First-principles data

DFT-r2SCAN gives the (100) face of hafnium tungsten oxide HfWO<sub>4</sub> in I4<sub>1</sub>md, No. 109 (film thickness 10.2 Å) an E<sub>vac</sub> − E<sub>F</sub> of 3.81 eV.
DFT-r2SCAN predicts that V<sub>Ca</sub><sup>×</sup> in intermetallic Ca<sub>2</sub>ZnGa<sub>4</sub>Al<sub>3</sub> in P-4m2, No. 115 (30 atoms/cell) has an average outward displacement of the defect's nearest neighbors of -0.021 Å and a largest displacement magnitude among host-lattice atoms of 0.115 Å.
DFT-HSE06 predicts that Si<sub>Sn</sub> (site 1 of 2) in tin sulfide SnS<sub>2</sub> in R-3m, No. 166 (substituted fraction x = 1/12) (remark: doubtful: it includes the strain energy of another functional's geometry) has a substitution energy E<sub>sub</sub> of 0.04 eV.
DFT-HSE06 predicts that N<sub>i</sub><sup>×</sup> in intermetallic VPt<sub>2</sub>Pd in P4/mmm, No. 123 (32 atoms/cell) has a DOS near E<sub>F</sub> (about ±0.4 eV) of 0.455 states/eV per atom, a spin polarization near the Fermi level of 23.31 %, a net spin magnetisation per cell of 13.74 Bohr magnetons and a maximum spin magnetic moment on a single atom of 1.889 Bohr magnetons.
DFT-PBEsol gives the intermetallic Ti<sub>2</sub>In (11-20) surface in P6<sub>3</sub>/mmc, No. 194 (film thickness 7.0 Å) a surface energy of 1.74 J m-2.
DFT-r2SCAN predicts that the intermetallic Zr<sub>2</sub>Sn (101) surface in I4/mcm, No. 140 (film thickness 6.6 Å) has an average nearest-neighbour interatomic distance of 2.917 Å, a z<sub>max</sub> − z<sub>min</sub> of the slab's atomic positions of 5.031 Å and a smallest interatomic separation of 2.881 Å.
DFT-PBEsol gives Ca<sub>6</sub>Sr<sub>2</sub>SiGe<sub>3</sub> in Pm, No. 6 an enthalpy of formation of -0.59 eV/atom.
vdW-DF2 predicts that a neutral Au-on-Sn antisite in AuCu4Sn in F-43m (24-atom cell, from the pure elements) (remark: doubtful) has an energy of formation of -0.34 eV.
DFT-PBEsol predicts that Sn6SiGe7 in R3m has an enthalpy of formation of 0.08 eV/atom.
DFT-PBEsol gives intermetallic Sr<sub>4</sub>Ir<sub>2</sub>CdIn<sub>3</sub> in Cm, No. 8 an enthalpy of formation of -0.32 eV/atom.
PBEsol+SOC predicts that intermetallic MnAl<sub>4</sub> in I4/m, No. 87 has a net magnetization of 0.26 μB per atom.
DFT-r2SCAN predicts that intermetallic RuPtAgAl<sub>6</sub> in P4mm, No. 99 has a DOS near E<sub>F</sub> (about ±0.4 eV) of 0.401 states/eV per atom.
PET-MAD-S 1.6 (machine-learned potential) predicts that the tantalum tungsten germanide TaWGe in P-62m, No. 189 has a single-crystal elastic constant C44 of 112.6 GPa, a VRH Poisson's ratio of 0.294, an isotropic aggregate V<sub>P</sub> of 4.816 km/s, a polycrystalline transverse sound velocity of 2.601 km/s and a Debye temperature Θ<sub>D</sub> from the average sound velocity of 343.4 K.
DFT-PBEsol predicts that a (100) film of TaVMo (about 8 Å thick (on the ordered crystal's own axes), with Nb for the outermost V) has an average nearest-neighbour interatomic distance of 2.593 Å, a distance between the outermost atomic planes of 6.295 Å and a nearest-neighbor distance between a substituted site and the rest of the film of 2.549 Å.
DFT-PBEsol gives the (010) surface of Ga4AlP3Sb2 in Cm (4.0 Å film) a computed minimum direct band gap of 1.609 eV.
r²SCAN+D3(BJ)-ATM+SOC gives the (110) surface of Ba2AuP in Fm-3m (11.0 Å film) a computed minimum direct band gap of 0.861 eV.